LDA gives ordered In$_{0.75}$Ga$_{0.25}$Te$_{0.5}$Se$_{0.5}$ in F222, No. 22 a formation energy of -0.28 eV per atom. GGA-PBE predicts that monoclinic BiAl3O6 in Cm has a formation energy of -2.37 eV per atom.